Compound & Space group & Case & Theory & Remark & Result \\
\hline
GaP & - & phosphorus-site fluorine (F(P)), neutral, F relaxed off-center, resembling a vacancy-interstitial pair & DFT (PBEsol) & rough, as an atom is too loosely held to be harmonic & on-site spring constant k_min of fluorine in the most compliant direction 1.2 eV/Å²; on-site force constant of F along the intermediate principal axis 2.5 eV/Å²; maximum principal value of the onsite force-constant tensor Φii of the fluorine atom 7.5 eV/Å² \\
zinc-blende BAs & - & fluorine interstitial defect (F(i)), charge state -1 & r2SCAN meta-GGA & - & diagonal element of the isotropic on-site force-constant matrix of F 8.9 eV/Å² \\
4H-SiC & - & fluorine interstitial defect (F(i)), 4H host, defect charge -1 & DFT (PBEsol) & from a small supercell, whose images affect the defect strongly & on-site spring constant k_min of fluorine in the most compliant direction 13.7 eV/Å²; on-site force constant of F along the intermediate principal axis 15.8 eV/Å²; maximum principal value of the onsite force-constant tensor Φii of the fluorine atom 15.8 eV/Å² \\
C & Fd-3m & interstitial F, neutral, 1 unpaired electron & DFT (PBEsol) & from a small supercell, whose images affect the defect strongly; rough, as an atom is too loosely held to be harmonic & on-site spring constant k_min of fluorine in the most compliant direction 4.6 eV/Å²; on-site force constant of F along the intermediate principal axis 12.2 eV/Å²; maximum principal value of the onsite force-constant tensor Φii of the fluorine atom 70.4 eV/Å² \\
bixbyite In2O3 & Ia-3 & F on O's site, charge +1 & r2SCAN meta-GGA & - & on-site spring constant k_min of fluorine in the most compliant direction 3.5 eV/Å²; on-site force constant of F along the intermediate principal axis 4.6 eV/Å²; maximum principal value of the onsite force-constant tensor Φii of the fluorine atom 9.3 eV/Å² \\
InP & - & phosphorus-site fluorine (F(P)), neutral, F relaxed off-center, resembling a vacancy-interstitial pair & HSE06 hybrid DFT & rough, as an atom is too loosely held to be harmonic & on-site spring constant k_min of fluorine in the most compliant direction 0.9 eV/Å²; on-site force constant of F along the intermediate principal axis 2.0 eV/Å²; maximum principal value of the onsite force-constant tensor Φii of the fluorine atom 8.3 eV/Å² \\
zinc-blende AlAs & F-43m & F on As's site, charge +2, F relaxed off the site & r2SCAN meta-GGA & - & on-site spring constant k_min of fluorine in the most compliant direction 2.9 eV/Å²; on-site force constant of F along the intermediate principal axis 3.7 eV/Å²; maximum principal value of the onsite force-constant tensor Φii of the fluorine atom 6.5 eV/Å² \\
monoclinic HfO2 & P21/c, #14 & oxygen-site fluorine (F(O)), threefold-coordinated O site, -1 charge state & HSE06 hybrid DFT & - & on-site spring constant k_min of fluorine in the most compliant direction 3.6 eV/Å²; on-site force constant of F along the intermediate principal axis 8.3 eV/Å²; maximum principal value of the onsite force-constant tensor Φii of the fluorine atom 16.6 eV/Å² \\
ZnInGaO4 & R3m, #160 & fluorine interstitial defect (F(i)), ordered model, q = -1 & DFT (PBEsol) & its small supercell probably lowers the symmetry & on-site spring constant k_min of fluorine in the most compliant direction 4.5 eV/Å²; on-site force constant of F along the intermediate principal axis 19.6 eV/Å²; maximum principal value of the onsite force-constant tensor Φii of the fluorine atom 19.7 eV/Å² \\